The H-C pair (H_{i}–C_{i}) in Si (silicon) (charge 0, spin 1/2, about C1 symmetry, nucleus: Si with 4 Si at 2.37 to 2.44 Å, 3.34 Å from the atom with the most spin) was studied in hybrid DFT (HSE06) (remark: the isotropic part lacks core polarization), where its isotropic ²⁹Si hyperfine coupling a equals -61.6 MHz and its axial ²⁹Si hyperfine coupling b (A∥ = a + 2b) equals 2.63 MHz.